Computed values

Formula; System; Theory; Remark; Result
Cl* on Mo(110) with 8.0 pre-adsorbed Cl* per nm²; 1.12 nm² cell; r2SCAN+rVV10//rev-vdW-DF2; "the same calculation in rev-vdW-DF2 missed its lab check on clean surfaces; the layer rearranges into a higher form than its reference, and a lower one may exist"; "adsorption energy (negative if bound) -3.47 eV; change in adsorption energy from the clean surface (positive if weaker) 1.10 eV"
CHF3 on fluorinated wurtzite ZnO(10-10) with 11.9 F/nm²; coverage 0.75 per nm², intact; r2SCAN+rVV10; "not checked against measurements; the surface is metastable, as it has a lower form"; adsorption energy (negative if bound) -0.43 eV
Al(NMe2)3 adsorbed on hydroxylated monoclinic HfO2(-111), with 2.3 terminal OH and 2.3 bridging OH per nm²; coverage 0.76 per nm², intact; RPBE-D3//r2SCAN+rVV10; "not checked against measurements; counts from the monomer, though the vapour can be largely dimers"; adsorption energy (negative if bound) -3.03 eV
SiH4 on GaN(0001) carrying Cl at a 3:4 ratio to the top Ga atoms; coverage 0.95 per nm², intact; HSE06-D3//r2SCAN+rVV10; "not checked against measurements; the slab has an unscreened polarization field"; adsorption energy (negative if bound) -0.22 eV